Calculated properties

| compound | space group | system | method | remark | result |
|---|---|---|---|---|---|
| (Er, F) co-doped rutile TiO$_{2}$ with 1 Er replacing Ti and 1 F replacing O in 8 formula units | - | lowest arrangement found, stress-free, space group Cm | HSE06 on r²SCAN+rVV10 geometries | not checked against measurements; 4f levels left out | calculated band gap 3.71 eV |
| otherwise clean GaN(10-10) | - | band of the bend of GaH bonded to three N (mixed with the skeletal bend at NH bonded to three Ga; one mode per cell) at the reacting site before the step H* + H* → H2(g) (at two bonded surface atoms (Ga-H and N-H)), 1.3 nm² cell | PBEsol | not checked against measurements | infrared intensity (per cell, field normal to the surface) 5.2 km/mol |
| In$_{2}$Mg$_{5}$ | Ibam | r2SCAN structure, axes c < a < b | PBEsol | - | ballistic conductance per area (across the (001) plane) 0.477 ×10¹⁵ S/m²; ballistic conductance per area (across the (100) plane) 0.489 ×10¹⁵ S/m²; ballistic conductance per area (across the (010) plane) 0.534 ×10¹⁵ S/m²; ballistic conductance per area (across the (110) plane) 0.508 ×10¹⁵ S/m²; ballistic conductance per area (across the (101) plane) 0.498 ×10¹⁵ S/m²; ballistic conductance per area (across the (011) plane) 0.485 ×10¹⁵ S/m² |
| wurtzite Al0.67Sc0.33N with Zn on 8.33% of the cation sites and Ti on 8.33% of the cation sites | - | stress-free, one quasi-random Al24Sc16Ti4Zn4N48 cell, single domain | PBEsol | the same calculation in r2SCAN+rVV10 missed its lab check; uncertain, as one strain is very soft | piezoelectric constant d31 -27.5 pm/V; piezoelectric constant d15 -2.1 pm/V |
| fluorosilicate glass (SiOF) with 7% F (modelled as Si36F8O68) | - | reaction Si-O + HF → Si-F + H-O of one molecule with one Si-O bond, at one 1.63 Å bond picked as typical, with the attacked Si bonded to 4 O, and the leaving O to 2 Si at an angle of 130° to the bond | r²SCAN+rVV10 | not checked against measurements; the glass is a bond-switching model | energy of the molecule beside the bond before it reacts (relative to the free gas and the empty glass) 0.00 eV |
| low-density a-InGaZnO$_{4}$ model with ρ = 4.75 g·cm⁻³ | - | 13 non-hydroxyl O atoms (those within 4 Å of the defect) at interstitial H (charge +1; as a hydroxyl; nearest metals Ga at 2.5 Å, In at 2.8 Å, In at 2.9 Å, In at 3.0 Å and In at 3.0 Å) | r2SCAN | not checked against measurements; a learned potential made the glass; includes a lasting rearrangement of the glass; without the cell's charged background, about 0.2 eV higher per unit of positive charge | mean initial-state O 1s binding-energy shift (relative to the same atoms without the defect) 0.20 eV |
| reaction Ti(N(CH3)2)(NH2)* → Ti(N(CH3)2)* + NH2* on N/Ti-terminated TiN(100) | - | - | r²SCAN+rVV10//rev-vdW-DF2 | this method puts whole depositions too far uphill | reaction energy (each species adsorbed separately) 1.86 eV |
| hydroxylated low-cristobalite SiO$_{2}$(101) with 4.9 non-geminal silanols per nm² | - | etch step (*O)2Si(OH)2 + H2O(g) + H2O(g) → (*O)Si(OH)3 + *OH + H2O(g) (H2O breaking the Si-O back bond, with a second H2O as the proton's relay; once the site has reacted with 1 H2O), 1.63 nm² cell | rev-vdW-DF2//r²SCAN+rVV10 | not checked against measurements | co-adsorption energy of both molecules before reaction (negative if bound) -1.36 eV; reaction energy (from the separated reactants to the separated products) -0.14 eV; reaction energy (from the separated reactants to the separated products, at the best site found) -0.29 eV; reaction energy (from the separated reactants to the adsorbed products, before desorption) -0.78 eV; desorption energy of the gaseous product 0.63 eV |
| OZn | - | In$_{\mathrm{Zn}}$–Va$_{\mathrm{O}}$ center, charge +1, atom: Zn with 3 O at 1.94 to 1.96 Å, 2.0 Å from the defect | r²SCAN ΔSCF | such values missed their lab check, which had only other elements | core-level Zn 2p binding-energy shift (relative to the perfect crystal) 0.89 eV; initial-state part of the Zn 2p shift (relative to the perfect crystal) 1.41 eV; final-state (screening) part of the Zn 2p shift (relative to the perfect crystal) -0.52 eV |
| an isolated pair of neutral F and Ar atoms | - | lowest electronic state found, relative to the separate atoms | scalar-relativistic MP2 | not checked against measurements | interaction energy (0.8 Å apart) 82.55 eV; interaction energy (0.9 Å apart) 49.08 eV; interaction energy (1 Å apart) 30.22 eV; interaction energy (1.1 Å apart) 19.43 eV; interaction energy (1.2 Å apart) 13.02 eV; interaction energy (1.3 Å apart) 8.909 eV |
| Si$_{2}$H$_{6}$* → SiH$_{3}$SiH$_{2}$* + H* on O-precovered, Si-terminated tetragonal MoSi$_{2}$(112) (7.3 O/nm²) | - | 1.24 nm² cell | rev-vdW-DF2 | this method missed its lab check on clean surfaces' barriers; the surface itself rearranges; the layer rearranges into a lower form than its reference; the layer has a lower arrangement that the search missed; counts from the reactant's rearranged layer; may include a further rebuilding of the surface; a lower path may have been missed | activation barrier from the adsorbed reactant 0.41 eV; reverse activation barrier from the separately adsorbed products 1.21 eV |
| initially bare α-Al2O3(0001), after adsorbing 15.3 HF per nm² | - | removal of one surface atom as H2O(g), 1.37 nm² cell | HSE06//r²SCAN+rVV10 | not checked against measurements; a rebuilt layer, which a real surface needn't reach; an upper bound | removal energy (at the easiest site found, with any ligands taken from the surface) 2.24 eV |